Calculated properties

| Crystal | Symmetry | Case | Theory | Remark | Result |
|---|---|---|---|---|---|
| Ge1 O2 | P6322 | - | DFT-PBE | doubtful | average nearest-neighbor distance ⟨dNN⟩ 1.764 Å; lattice parameter c 9.347 Å; avg. distance from Ge to its 4 NNs 1.771 Å |
| ordered Ga0.8Al0.2Sb | R3m | (11-20) facet, film thickness 8.7 Å | DFT-PBEsol | - | average nearest-neighbor distance ⟨dNN⟩ 2.641 Å; slab thickness between the outermost nuclei 7.174 Å; minimum atomic pair distance r_min 2.626 Å |
| rock salt LiH | - | - | DFT-r2SCAN | - | hole conductivity effective mass (directional harmonic mean) 0.473 m_0; highest Γ-point phonon frequency of the simulation cell 1075 cm-1 |
| ThOSe | P4/nmm | As substituting for Se, 1 in 8 | DFT-PBEsol | doubtful | energy of substitution 2.44 eV |
| Nb4FeSe8 | C2/m | sheet, 1 layer | DFT-PBE | - | WF 5.48 eV |
| ordered Hf0.25Zr0.75O2 | I-42m | - | DFT-r2SCAN | - | V/N 11.2 Å^3/atom |
| Co2 Hf1 | Fd-3m | neutral missing Hf atom (v_Hf), supercell of 24 atoms | DFT-PBEsol | doubtful | spin polarization near EF -25.04 %; net spin magnetisation per cell 8.972 μ_B; max. atomic spin moment ms 0.904 μ_B |
| Br2 Pb1 | R-3m | sheet, 3 ML | r2SCAN+rVV10 | - | E_vac − E_VBM 7.22 eV |
| B1 C3 Nb6 | Amm2 | - | DFT-r2SCAN | - | V/N 12.2 Å^3/atom |
| C3 Hf1 Ta2 | I4/mmm | (001) facet, film thickness 13.5 Å | DFT-PBEsol | - | surface formation energy 1.87 J/m² |
| A15 V3Ga | Pm-3n | - | SevenNet-0 (machine-learned potential) | - | formation enthalpy -0.18 eV per atom |
| Ag1 Au1 | R-3m | (11-20) facet, film thickness 5.9 Å | PW91 | - | calculated band gap 0.00 eV |
| Al2 Ga2 N1 P3 | C2 | Ge substituting for N (Ge_N), 1/4 substitution | DFT-r2SCAN | doubtful | net spin magnetisation per cell 0.333 μ_B; max. atomic spin moment ms 0.088 μ_B |
| CdCl2-type CoCl2 | - | sheet, 4 ML | PBE+U | - | E_vac − E_VBM 7.37 eV |
| ordered W0.5Mo0.5 | Cmmm | - | DFT-PBEsol | - | D(E) averaged from about 0.2 eV below to about 0.2 eV above EF 0.543 states/eV per atom; average Fermi velocity 7.724 10⁵ m/s |
| LaTaO4 | Cmc21 | neutral H interstitial, 24-atom cell | DFT (LDA) | - | maximum host-atom displacement 0.740 Å |